ferroelectric orthorhombic hafnium oxide, C(O)–Ta(Hf), charge 0, spin 1/2, on the O site with 3 Hf at a mean 2.10 Å, about C1 symmetry, nucleus: O with 4 Hf at 2.13 to 2.25 Å, 2.83 Å from the atom with the most spin
functional: r2SCAN on HSE06 geometries
remark: this charge is never the stable one; the electron may be partly the host's own; in a test radical the isotropic part was over 25% off the all-electron value
¹⁷O A_iso: -12.2 MHz
anisotropic ¹⁷O hyperfine coupling constant b (A∥ = a + 2b): -3.83 MHz